Computed values

- triclinic CuWO4(110) surface (P-1, #2), d_slab = 6.9 Å: HISS (remark: not the ground state; doubtful: this k-mesh is coarse for a metal) IP 8.63 eV
- ZnMoO4, two-dimensional crystal: HISS IP 9.47 eV
- Cu2CdSiS4(100) surface (I-42m, #121), d_slab = 5.4 Å: HISS IP 6.78 eV
- Ga2BiSbO8 (Cmmm), (010) surface, 10.0 Å film: DFT-PBEsol IP 7.59 eV
- RbNaO(100) surface (P4/nmm, #129), d_slab = 4.0 Å: WC IP 2.02 eV
- InAl2P2Sb(100) surface (Imm2, #44), d_slab = 12.3 Å: r2SCAN+D3(BJ)-ATM IP 5.15 eV
- InAlTe3(010) surface (P2_1/c, #14), d_slab = 12.2 Å: DFT-PBEsol IP 5.42 eV
- orthorhombic BaCu2S2(001) surface, d_slab = 10.2 Å: DFT-HSE06 IP 3.22 eV
- IrInO4 (I41md), (110) surface, 4.6 Å film: DFT-r2SCAN IP 6.58 eV
- Li2TiN2 (P-3m1), (11-20) surface, 6.1 Å film: DFT-HSE06 IP 4.34 eV
- BaO(10-10) surface (P6_3/mmc, #194), d_slab = 3.9 Å: DFT-PBEsol IP 3.05 eV [expt.: BaO (Fm-3m): ionisation energy 5 eV (photoemission threshold)]
- KNaCu2Te2(11-20) surface (P-3m1, #164), d_slab = 11.0 Å: DFT-r2SCAN IP 4.19 eV